Simulation summary

[r²SCAN] Ba3SrAg4As2Sb2 (space group Cm): crystal density = 6.295 g/cc, average distance from each atom to its closest neighbor = 2.967 angstrom, lattice parameter a = 19.79 angstrom, lattice parameter b = 4.731 angstrom, c lattice constant = 8.198 angstrom, interaxial angle β in the conventional cell = 114.5 °
[SevenNet-l3i5 (machine-learned potential)] Ni₂Co₆Ti₃Sc (space group R3m): polycrystalline shear modulus in the Voigt-Reuss-Hill approximation = 56.21 GPa, E_Hill = 150.8 GPa, elastic modulus C11 = 263.1 GPa, elastic modulus C12 = 138.1 GPa, elastic modulus C13 = 108.7 GPa, elastic modulus C33 = 207.3 GPa
[rigid-ion Morse (force field)] BaMgO2 (space group P3121): elastic modulus C44 = 31.12 GPa, Hill-averaged Poisson ratio = 0.335, longitudinal wave velocity of the polycrystalline aggregate = 4.736 km/s, transverse sound velocity v_t of the polycrystalline aggregate = 2.357 km/s, Debye temperature Θ_D from the average sound velocity = 303.8 K
[PBEsol] Sc₃C (space group R-3m), (11-20) face, 8.2 Å thick layer: surface formation energy = 1.63 J m-2